Computed values

DyMo2SbO9 [C2/c]
functional: HSE06
remark: 4f levels left out
calculated minimum direct band gap: 4.27 eV
calculated band gap with SOC: 4.21 eV
calculated Eg^dir (with SOC): 4.26 eV

Sn2Se3S [R-3m, No. 166]
functional: r2SCAN + SOC
valence-band spin splitting: 0.00 meV
spin-splitting parameter α of the valence band: 0.00 eV Å
SOC-induced conduction-band spin splitting: 0.00 meV
conduction-band spin-splitting coefficient α: 0.00 eV Å